{"compound": "Ba3Sb", "space_group": "C2/m, monoclinic", "method": "r2SCAN+rVV10", "formation energy from the elements [eV/atom]": -0.81}
{"compound": "Pd4GaTh2O3", "space_group": "I4/mmm, tetragonal", "method": "r2SCAN, with independent particles", "imaginary part of the film's refractive index at 193 nm": 1.19, "n (film, λ = 193 nm)": 2.00}
{"compound": "Au4WO5", "space_group": "I-4, tetragonal", "method": "r2SCAN+U", "volume per atom [Å^3/atom]": 19.2}
{"compound": "ScSbO3", "space_group": "Pna2_1, orthorhombic", "method": "r2SCAN", "magnetization M [μB/atom]": 0.00}
{"compound": "Hf3TaC4", "space_group": "R-3m, rhombohedral", "method": "r2SCAN", "magnetization M [μB/atom]": 0.00}
{"compound": "Tm2BeB3C2", "space_group": "Pmc2_1, orthorhombic", "method": "the free ion's multiplets", "free-ion μ_eff of the f ion at 300 K [μB]": 7.6}
{"compound": "SmNiB4", "space_group": "Cmmm", "system": "(201) surface, no spin", "method": "r2SCAN", "surface energy [J m-2]": 1.78}
{"compound": "Ca4Ta3NbN8", "space_group": "R-3m, rhombohedral", "method": "r2SCAN with the coupling to phonons", "r2SCAN Sommerfeld coefficient [mJ/(mol K²)]": 29.07}
{"compound": "Al4Si3O12", "space_group": "I-43d, cubic", "method": "HSE06", "formation energy from the elements [eV/atom]": -2.74}
{"compound": "ReAlSi", "space_group": "I4mm", "method": "r2SCAN+rVV10", "calculated Eg (direct) [eV]": 1.07}
{"compound": "AcAlO3", "space_group": "Pm-3m", "method": "r2SCAN", "volume per atom [Å^3/atom]": 11.5}
{"compound": "Ag2CdGeTe4", "space_group": "I-4", "method": "HSE06", "calculated band-gap energy [eV]": 0.82}
{"compound": "MgNbVIr3Sb3", "space_group": "Cm, monoclinic", "method": "r2SCAN", "density ρ [g/cm³]": 10.53, "energy above the convex hull of competing phases [meV/atom]": 5, "cohesive energy per atom [eV/atom]": 5.26}
{"compound": "LiBiTe2O8", "space_group": "C2/c, monoclinic", "system": "temperature: 300", "method": "HSE06", "HSE06 lattice thermal conductivity κ_lat in the c direction at 300 K from the phonon Boltzmann equation [W/mK]": 3.87}
{"compound": "KNaLiP7", "space_group": "Pbca, orthorhombic", "method": "r2SCAN", "Debye average elastic wave velocity (vm) [km s⁻¹]": 1.63, "maximum speed of sound in any direction [km s⁻¹]": 4.24, "minimum acoustic velocity v_min over all propagation directions [km s⁻¹]": 0.90, "polycrystalline specific acoustic impedance ρv_L [MRayl]": 5.1, "κ_min (Cahill, 300 K) [W/mK]": 0.37}
{"compound": "Sc2SCl2", "space_group": "P-3m1, trigonal", "method": "r2SCAN+rVV10", "density ρ [g/cm³]": 3.11, "energy above the convex hull of competing phases [meV/atom]": -19, "cohesive energy per atom [eV/atom]": 5.11, "DOS(EF) [per eV per atom]": 0.41}
{"compound": "ScSbO4", "space_group": "I-4m2, tetragonal", "system": "(213) surface plane", "method": "r2SCAN", "surface energy [J m-2]": 1.36}
{"compound": "La6TeO12", "space_group": "R-3, rhombohedral", "method": "r2SCAN", "rigidity modulus [GPa]": 54, "Young's modulus E [GPa]": 143}
{"compound": "chalcopyrite MgSnAs2", "system": "(103) surface plane", "method": "r2SCAN+rVV10", "surface energy [J m-2]": 0.84}
{"compound": "NiAl2GeO6", "space_group": "R3, rhombohedral", "system": "temperature: 300", "method": "Boltzmann equation in PET-OMat, on a structure that the potential relaxed and DFT didn't", "isotropic average of the lattice thermal conductivity κl at 300 K from MLP-based BTE calculations [W/mK]": 13.78, "κL along the highest-κL direction (BTE, MLIP, 300 K) [W/mK]": 14.14, "phonon thermal conductivity κph in the direction where it is lowest, from the Boltzmann equation with an ML potential at 300 K [W/mK]": 13.05, "ratio of maximum to minimum directional lattice thermal conductivity at 300 K from the Boltzmann transport equation with a machine learning interatomic potential": 1.08, "direction-averaged LTC in the isotopically pure limit at 300 K (MLP-based phonon BTE) [W/mK]": 14.03, "mode-averaged relative phonon linewidth ⟨Γ/ω⟩ (MLFF + BTE, 300 K) [%]": 1.24}
{"compound": "MgSc3N4", "space_group": "Pm-3m", "method": "r2SCAN", "signed spin polarisation of the current (majority +, minority −) [%]": -36, "lowest Drude plasma frequency in any crystal direction [eV]": 3.19, "largest principal plasma frequency [eV]": 3.19, "bulk resistivity times mean free path, ρ0λ [10⁻¹⁶ Ω m²]": 16.2, "ρ × λ (best axis) [10⁻¹⁶ Ω m²]": 16.2, "resistivity–mean free path product along the least favorable axis [10⁻¹⁶ Ω m²]": 16.2}
{"compound": "MgHg3Te4", "space_group": "I-42m, tetragonal", "method": "r2SCAN+rVV10", "incompressibility [GPa]": 42}
{"compound": "ZnHfN2", "space_group": "P3m1, trigonal", "system": "temperature: 300", "method": "r2SCAN", "lattice thermal conductivity along the c axis at 300 K (BTE, r2SCAN) [W/mK]": 7.71}
{"compound": "Rb2BrCl5", "space_group": "R-3m, rhombohedral", "method": "r2SCAN+rVV10", "incompressibility [GPa]": 17}
{"compound": "MgBe3S4", "space_group": "Pmn21", "method": "r2SCAN+rVV10", "magnetization M [μB/atom]": 0.00}
{"compound": "GaSO3Cl2F", "space_group": "P-1, triclinic", "method": "r2SCAN0", "volume per atom [Å^3/atom]": 21.1}
{"compound": "Mg2HgZnSe4", "space_group": "I-42m, tetragonal", "method": "r2SCAN+rVV10", "incompressibility [GPa]": 55}
{"compound": "Fe8Al", "space_group": "I4/mmm", "method": "r2SCAN", "density ρ [g/cm³]": 7.34, "energy above the convex hull of competing phases [meV/atom]": 28, "cohesive energy per atom [eV/atom]": 4.61, "DOS(EF) [per eV per atom]": 0.62}
{"compound": "AlHf6O9N3", "space_group": "R3, rhombohedral", "method": "r2SCAN", "rigidity modulus [GPa]": 91, "Young's modulus E [GPa]": 240}
{"compound": "samarium nickelate (SmNiO3)", "space_group": "R-3c, rhombohedral", "method": "r2SCAN", "rigidity modulus [GPa]": 86, "Young's modulus E [GPa]": 227}
{"compound": "mercury polonide (HgPo)", "space_group": "Fm-3m, cubic", "method": "r2SCAN+rVV10", "density ρ [g/cm³]": 11.41, "energy above the convex hull of competing phases [meV/atom]": 56, "cohesive energy per atom [eV/atom]": 1.58, "DOS(EF) [per eV per atom]": 0.60, "experimental value": "density 11.1 g/cm³ (halite type)"}
{"compound": "CaSiN2", "space_group": "Pbca", "method": "r2SCAN", "incompressibility [GPa]": 147}